First-principles data

Compound	System	Functional	Remark	Result
Ta-substituted tetragonal WSi<sub>2</sub>(112) (Si-terminated, one Si → Ta, site depth 2.5 Å)	-	RPBE on rescaled rev-vdW-DF2 geometries	the same calculation in rev-vdW-DF2 missed its lab check on pure metals	substitution energy (Ta taken from solid Ta, Si returned to solid Si) 1.24 eV; segregation energy (from the like site 4.4 Å deep, negative if this site is favored) -0.28 eV
C substituting for one Al atom in the top layer of Al/Ru-terminated RuAl(110)	C shifts off the site during geometry optimization	BEEF-vdW on rescaled rev-vdW-DF2 geometries	the same calculation in rev-vdW-DF2 missed its lab check on pure metals	substitution energy (C taken from gaseous CH4 minus 2 H2, Al returned to solid Al) 3.75 eV; segregation energy (from the like site 4.2 Å deep, negative if this site is favored) -1.20 eV
C in place of one Pt atom 4.0 Å below the Si-terminated PtSi(011) surface	axes b < a < c, C relaxes off the site	BEEF-vdW on rescaled rev-vdW-DF2 geometries	the same calculation in rev-vdW-DF2 missed its lab check on pure metals	substitution energy (C taken from gaseous CH4 minus 2 H2, Pt returned to solid Pt) 3.93 eV
silver incorporated at one Si lattice site 1.5 Å beneath the CoSi<sub>2</sub>(111) surface (Si-terminated)	Ag shifts off the site during geometry optimization	r²SCAN+rVV10 on rescaled rev-vdW-DF2 geometries	the same calculation in rev-vdW-DF2 missed its lab check on pure metals; the thin clean slab is slightly more stable with its upper planes slid	substitution energy (Ag taken from solid Ag, Si returned to solid Si) 1.66 eV; segregation energy (from the like site 6.1 Å deep, negative if this site is favored) -0.89 eV
N-substituted tetragonal MoSi<sub>2</sub>(112) (Si-terminated, one Si → N, site depth 0.5 Å)	N shifts off the site during geometry optimization	BEEF-vdW on rescaled rev-vdW-DF2 geometries	the same calculation in rev-vdW-DF2 missed its lab check on pure metals; metastable, as a structure with a displaced host atom lies over 1 eV lower	substitution energy (N taken from gaseous NH3 minus 3/2 H2, Si returned to solid Si) 2.16 eV; segregation energy (from the like site 4.4 Å deep, negative if this site is favored) -1.95 eV
substitutional Hf at a top-layer Si site of the Si-terminated NbSi<sub>2</sub>(10-12) surface	-	BEEF-vdW on rescaled rev-vdW-DF2 geometries	the same calculation in rev-vdW-DF2 missed its lab check on pure metals	substitution energy (Hf taken from solid Hf, Si returned to solid Si) 1.19 eV; segregation energy (from the like site 4.1 Å deep, negative if this site is favored) -0.33 eV
F substituting for one Si atom 2.1 Å beneath the Ru/Si-terminated (110) surface of CsCl-type RuSi	-	RPBE on rescaled rev-vdW-DF2 geometries	the same calculation in rev-vdW-DF2 missed its lab check on pure metals	substitution energy (F taken from gaseous HF minus ½ H2, Si returned to solid Si) 4.53 eV; segregation energy (from the like site 4.2 Å deep, negative if this site is favored) 0.48 eV
Al replacing one Si atom at a depth of 3.5 Å in Ni-terminated δ-Ni<sub>2</sub>Si(100)	shortest axis b, longest axis c	BEEF-vdW on rescaled rev-vdW-DF2 geometries	the same calculation in rev-vdW-DF2 missed its lab check on pure metals; the clean slab may be magnetic	substitution energy (Al taken from solid Al, Si returned to solid Si) 0.08 eV
Ga-doped stepped Ir(211) (one dopant atom on the Ir site 2.2 Å below the surface)	-	RPBE on rescaled rev-vdW-DF2 geometries	the same calculation in rev-vdW-DF2 missed its lab check on pure metals	substitution energy (Ga taken from gaseous GaH3 minus 3/2 H2, Ir returned to solid Ir) -1.81 eV; segregation energy (from the like site 4.6 Å deep, negative if this site is favored) -0.48 eV
W(110) with one top-layer W atom replaced by Nb	-	RPBE on rescaled rev-vdW-DF2 geometries	the same calculation in rev-vdW-DF2 missed its lab check on pure metals	substitution energy (Nb taken from solid Nb, W returned to solid W) -0.67 eV; segregation energy (from the like site 4.4 Å deep, negative if this site is favored) -0.29 eV
Co/Si-terminated CoSi(100) with one Co atom 0.1 Å below the surface replaced by Sb	Sb shifts off the site during geometry optimization	rev-vdW-DF2	this method missed its lab check on pure metals; the clean slab may be magnetic; metastable, as the impurity lies lower away from the site	substitution energy (Sb taken from gaseous SbH3 minus 3/2 H2, Co returned to ferromagnetic solid Co) -1.12 eV
Zn in place of one Sc atom 0.2 Å below the Al/Sc-terminated Al3Sc(111) surface	-	RPBE on rescaled rev-vdW-DF2 geometries	the same calculation in rev-vdW-DF2 missed its lab check on pure metals	substitution energy (Zn taken from solid Zn, Sc returned to solid Sc) 1.68 eV; segregation energy (from the like site 4.9 Å deep, negative if this site is favored) -0.91 eV
substitutional As at the Ti site 4.2 Å below the Al-terminated γ-TiAl(110) surface	(hkl) based on the 4-atom cell	r²SCAN+rVV10 on rescaled rev-vdW-DF2 geometries	the same calculation in rev-vdW-DF2 missed its lab check on pure metals; the slab may have a lower magnetic state	substitution energy (As taken from gaseous AsH3 minus 3/2 H2, Ti returned to solid Ti) -0.51 eV
Cl in place of one Si atom in the top plane of the Si-terminated TaSi2(10-12) surface	Cl relaxes off the site	BEEF-vdW on rescaled rev-vdW-DF2 geometries	the same calculation in rev-vdW-DF2 missed its lab check on pure metals	substitution energy (Cl taken from gaseous HCl minus ½ H2, Si returned to solid Si) -0.72 eV; segregation energy (from the like site 4.2 Å deep, negative if this site is favored) -4.35 eV
Mo in place of one Al atom in the top plane of the Al/Ni-terminated NiAl(110) surface	-	r²SCAN+rVV10 on rescaled rev-vdW-DF2 geometries	the same calculation in rev-vdW-DF2 missed its lab check on pure metals	substitution energy (Mo taken from solid Mo, Al returned to solid Al) 2.52 eV; segregation energy (from the like site 4.2 Å deep, negative if this site is favored) -0.01 eV
single Hf dopant replacing a host atom 2.1 Å under the Ru(0001) surface	-	rev-vdW-DF2	this method missed its lab check on pure metals	substitution energy (Hf taken from solid Hf, Ru returned to solid Ru) -1.01 eV; segregation energy (from the like site 4.2 Å deep, negative if this site is favored) -0.46 eV